First-principles data

BaAuAl2Ge [I4mm], Si-for-Ge substitution (Si_Ge), 1 in 5 by r2SCAN -> DOS near E_F (about ±0.4 eV) 0.301 states/eV per atom
UWB4 [Cmmm] by r2SCAN -> DOS near E_F (about ±0.4 eV) 0.483 states/eV per atom, electron spin polarization in an energy window around E_F 25.73 %, maximum atom-resolved spin moment 1.566 μ_B
La3Pt2In3 [P-62m], neutral La vacancy defect (Vac_La), 24-atom cell by HISS -> DOS near E_F (about ±0.4 eV) 0.551 states/eV per atom
CoSeS [P2_13], P-for-S substitution (P_S), 1 in 8 by r2SCAN -> DOS near E_F (about ±0.4 eV) 0.708 states/eV per atom
TiPdNi4 [F-43m], neutral Pd vacancy defect (Vac_Pd), 24-atom cell by LDA -> DOS near E_F (about ±0.4 eV) 1.089 states/eV per atom
NiAg2Cu2Ir2 [Cm] by HSE06 -> DOS near E_F (about ±0.4 eV) 0.593 states/eV per atom
Ba6FeCoC8 [P-1] by PBEsol -> DOS near E_F (about ±0.4 eV) 0.475 states/eV per atom, electron spin polarization in an energy window around E_F -26.39 %, ω_max(Γ) of the simulation cell 1629 cm-1, maximum atom-resolved spin moment 1.293 μ_B, mixing enthalpy with respect to C2/m Ba3CoC4 and C2/m Ba3FeC4 1.067 meV per atom
Fe4Ni5PtCu2 [I4/mmm] by GAM -> DOS near E_F (about ±0.4 eV) 0.793 states/eV per atom, electron spin polarization in an energy window around E_F -62.33 %, maximum atom-resolved spin moment 2.878 μ_B